DFT results

DFT-PBEsol predicts that ZnZrRuRh (space group F-43m) (remark: without LO-TO splitting) has an ω_max(Γ) of 194 cm-1. DFT-PBEsol predicts that Ti4N5 (space group I4/m) has a mean atomic volume of 10.0 A^3/atom. Stillinger-Weber (force field) predicts that HgZnSeTe (space group P3m1) (remark: without LO-TO splitting) has an ω_max(Γ) of 306 cm-1. DFT (r2SCAN) predicts that ZnMg2N2 (space group I4/mmm) (-1.2% biaxial strain parallel to (100)) has a strain energy per atom of 4.176 meV/atom and a mean in-plane stress σ_∥ (positive = tensile) of -4.565 GPa. vdW-DF-C09 predicts that GaPtBa (space group P4/nmm) has a mean atomic volume of 26.5 A^3/atom. hybrid DFT (HSE06) gives GaPt2Y3 (space group P4/mmm) a mean atomic volume of 21.9 A^3/atom. WC gives Ga5RhLa (space group P4/mmm) a formation energy per atom of -0.61 eV per atom. HSE06+D3 predicts that BCl (space group P4_2/nmc) has a calculated band gap of 4.31 eV. PET-OMat-S (machine-learned potential) predicts that Be3CdTe4 (space group Pmm2) (remark: without LO-TO splitting) has an ω_max(Γ) of 490 cm-1. DFT (r2SCAN) predicts that Lu2BaS4 (space group Fd-3m) has an electron effective mass m* of 0.52 mₑ. HISS predicts that Li2Ca2SeTeF2 (space group P4mm) has an electron effective mass m* of 0.36 mₑ. DFT-PBEsol predicts that MgPSe2Br (space group C2/m) (remark: doubtful) has a mean electronic dielectric constant ε_∞ of 9.649, a directionally averaged lattice thermal conductivity κ_L at room temperature of 1.401 W/m-K, a direction-averaged lattice contribution to the thermal conductivity at room temperature with every element isotopically pure of 1.410 W/m-K and a mean long-wavelength refractive index of 3.106. HISS gives Bi3Y3La3Te2Se (space group Cm) a mean atomic volume of 31.6 A^3/atom. DFT (r2SCAN) predicts that GaMgTlI2Br4 (space group C2) (remark: without LO-TO splitting) has an ω_max(Γ) of 243 cm-1. PET-OMAD-S (machine-learned potential) gives AgMoHf2 (space group Fm-3m) a v_L (polycrystal) of 4.077 km s⁻¹, an isotropic aggregate V_S of 1.933 km s⁻¹ and a θ_D from elastic constants of 246.6 K. DFT (r2SCAN) gives LiScPb2O6 (space group R3) (+1.6% uniaxial strain along [11-20]) a softest optical mode frequency at q = 0 (negative if unstable) of 121.2 cm-1, a mean electronic dielectric constant ε_∞ of 5.608 and a mean long-wavelength refractive index of 2.368. AM05 predicts that PdSrP (space group P-6m2) (remark: without LO-TO splitting) has an ω_max(Γ) of 309 cm-1. rev-vdW-DF2 predicts that CaClAt (space group P4/nmm) has a calculated band gap of 3.00 eV. r2SCAN+SOC gives Cd6PtPdSr2 (space group Amm2) a calculated band gap of 0.00 eV. r2SCAN+D3(BJ) predicts that MgK2H3F (space group Immm) (remark: without LO-TO splitting) has an ω_max(Γ) of 1272 cm-1. hybrid DFT (HSE06) gives SnGaK (space group P6_3/mmc) a mean atomic volume of 33.6 A^3/atom. DFT (r2SCAN) gives AlAgGeS4 (space group I-4) a mean electronic dielectric constant ε_∞ of 5.626, a mean long-wavelength refractive index of 2.372 and a n_e − n_o of -0.051. HSE06+BSE gives scandium tantalate (space group C2/c) (constrained to the LuTaO4 lattice) an E_B of the lowest-lying direct exciton of 0.574 eV, an energy of the lowest optically active exciton of 4.964 eV and a n at 589 nm including e–h interaction of 2.304. DFT-PBEsol gives ZnCd3Se3Te (space group Cm) (under uniaxial strain of +1.5% in the [100] direction) a mean atomic volume of 28.1 A^3/atom.